DFT results

Crystal	Symmetry	Case	Functional	Result
BaScPd2Ga2	P-3m1	on the lattice of BaYPd2Ga2	r²SCAN	mean distance to the nearest neighbour 2.840 Å; mean distance from the Sc site to its 12 nearest neighbours 2.948 Å
TiTa3V2N6	R32	on the lattice of TiTa3Nb2N6	r²SCAN	mean distance to the nearest neighbour 2.177 Å; mean distance from the V site to its 6 nearest neighbours 2.167 Å